DFT results

Selenium substituting for antimony in monoclinic KSb (space group P2₁/c, #14) (Wyckoff site 4e at 0.32, 0.6, 0.29, growth conditions giving the lowest defect formation energy) was studied in r2SCAN+rVV10 with HSE06 band edges, where its E_form (EF at midgap) equals 1.21 eV. Arsenic substituting for sulfur in vysotskite (PdS) (space group P4₂/m, #84) (optimal growth conditions for forming the defect) was studied in r2SCAN with HSE06 band edges, where its E_form (EF at midgap) equals 0.68 eV. Within r2SCAN+rVV10 with HSE06 band edges, fluorine substituting for selenium in monoclinic HgCu₂SiTe₃Se (space group Cm, #8) (optimal growth conditions for forming the defect) is found to have an E_form (EF at midgap) of 1.67 eV. Within r2SCAN with HSE06 band edges, interstitial Cu in monoclinic HfO2 (space group P21/c) (in the growth that favours it most) (remark: further charges may be stable) is found to have an E_form (EF at midgap) of 2.65 eV.